{"compound": "Sc4Al3N7", "space_group": "R3m", "method": "HSE06", "formation energy per atom [eV atom⁻¹]": -1.69}
{"compound": "2H-CuO2Y", "method": "PBEsol", "formation energy per atom [eV atom⁻¹]": -2.45}